## scandium monocarbide (ScC) in Pnma, No. 62, (100) slab, Sc-terminated, with Sc and 4 C beneath
r2SCAN meta-GGA results
γ$_{surf}$: 2.03 J/m^2

## Ba2TmCu3O7 in Pmmm, (011) surface, ending in half a plane of O over O and Cu
r2SCAN meta-GGA results
γ$_{surf}$: 1.15 J/m^2

## P2 Sc3(101) in Pnma, No. 62, terminated by P (out of Sc$_{2}$P), with 2 Sc (out of Sc$_{2}$P) and ScP beneath
r2SCAN meta-GGA results
γ$_{surf}$: 1.25 J/m^2

## SrCu2(SeO3)2Cl2 in P21, (101) surface, ending in Cl over CuCl, SeO and SrO
r2SCAN meta-GGA results
γ$_{surf}$: 0.43 J/m^2

## CsNa2BO3 in Pmmn, (010) surface, ending in Na over CsBO3
r2SCAN meta-GGA results
γ$_{surf}$: 0.52 J/m^2

## Os1 Sm3(100) in Pnma, No. 62, terminated by 2 Sm, with Os beneath
r2SCAN meta-GGA results
γ$_{surf}$: 1.04 J/m^2

## Al5 V6 Zn1(001) in Immm, No. 71, V$_{2}$Al-terminated, with Al beneath
r2SCAN meta-GGA results
γ$_{surf}$: 1.89 J/m^2

## Cu2 Mg7 O9(1$\bar{2}$1) in P$\bar{1}$, No. 2, terminated by 2 O, with Cu$_{2}$Mg$_{7}$O$_{5}$ beneath
r2SCAN meta-GGA results
γ$_{surf}$: 0.80 J/m^2

## BaTi2O5 in Pnma, (001) surface, ending in O over Ba
r2SCAN meta-GGA results
γ$_{surf}$: 0.82 J/m^2

## aluminum orthotantalate (AlTaO$_{4}$) in C2/m, No. 12, (001) slab, terminated by 2 O, with Al beneath
r2SCAN meta-GGA results
γ$_{surf}$: 0.94 J/m^2

## MnNbF6 in P-1, (110) surface, ending in F over 2 F
r2SCAN+U results
γ$_{surf}$: 0.25 J/m^2

## Mn4 Nb5 P4(100) in I4/m, No. 87, terminated by half a plane of Nb, with half a plane of P, half a plane of Nb and Nb beneath
r2SCAN meta-GGA results
γ$_{surf}$: 2.29 J/m^2

## orthorhombic CaHfO3 in Pnma, (100) surface, ending in 2 O over CaO
r2SCAN meta-GGA results
γ$_{surf}$: 1.51 J/m^2

## SrCa2Bi2 in P-3m1, (0001) surface, ending in Ca over Bi
r2SCAN+rVV10 results
γ$_{surf}$: 0.56 J/m^2

## N2 Sr2 Zn1(001) in I4/mmm, No. 139, Sr-terminated, with N beneath
r2SCAN meta-GGA results
remark: The ionisation energy lies outside the usual range, so it may be wrong
γ$_{surf}$: 0.81 J/m^2

## La5Si2Bi2 in Cmce, (100) surface, ending in Bi over 2 La
r2SCAN+rVV10 results
γ$_{surf}$: 0.73 J/m^2

## FeCoSn4 in I422, (110) surface, ending in half a plane of Sn over Sn and FeCo
r2SCAN meta-GGA results
γ$_{surf}$: 0.66 J/m^2

## L12 Pt$_{3}$Ag(110), terminated by half a plane of Pt, with PtAg beneath
r2SCAN meta-GGA results
γ$_{surf}$: 1.62 J/m^2

## orthorhombic yttrium molybdate(011) in Pbcn, No. 60, terminated by 2 O (out of 3 O), with Mo (out of MoO), O (out of MoO), O, O, O, O, O (out of 3 O), O, Y$_{2}$Mo$_{2}$, 6 O, Y$_{2}$Mo$_{2}$, O, 3 O, O, O, O, O, MoO, MoO, O, O, O, O, 3 O and O beneath
r2SCAN meta-GGA results
γ$_{surf}$: 0.53 J/m^2

## In6 Mg5 Sn1(011) in Immm, No. 71, terminated by half a plane of Sn, with In beneath
r2SCAN meta-GGA results
γ$_{surf}$: 0.56 J/m^2

## Pd4 Si1(110) in Cmmm, No. 65, Pd-terminated, with Pd and Si beneath
r2SCAN meta-GGA results
γ$_{surf}$: 1.47 J/m^2

## europous fluoride (EuF$_{2}$) in Fm$\bar{3}$m, No. 225, (110) slab, EuF$_{2}$-terminated, with EuF$_{2}$ beneath
r2SCAN meta-GGA results
γ$_{surf}$: 0.60 J/m^2

## MgNb2S4 in Pnnm, (100) surface, ending in half a plane of MgNb2 over 2 S, 2 S, MgNb2 and 2 S
r2SCAN meta-GGA results
γ$_{surf}$: 1.39 J/m^2

## α-iron(II) sulphate(110), O-terminated, with S and 2 O beneath
r2SCAN+U results
γ$_{surf}$: 0.72 J/m^2